At the rev-vdW-DF2 level, the reaction Pt(PF3)2* → Pt(PF3)* + PF3* on Si-terminated PtSi(011) (axes b < a < c) precovered with 10.1 Si per nm² (1.58 nm² cell) shows a dTS(Pt-P), breaking bond of 2.94 Å, a magnitude of the imaginary vibrational wavenumber at the saddle point, slab kept rigid of 52 1/cm, a q_ads(TS), net Bader charge of -0.96 e and a ΔZPE‡ (forward) of -0.03 eV.